Simulation summary

## Mg2ZrTiNi4Bi4 in I-4
HSE06 results
E$_{mix}$ (ref. MgZrNi$_{2}$Bi$_{2}$ and MgTiNi$_{2}$Bi$_{2}$, both I$\bar{4}$2d): 3.382 meV/atom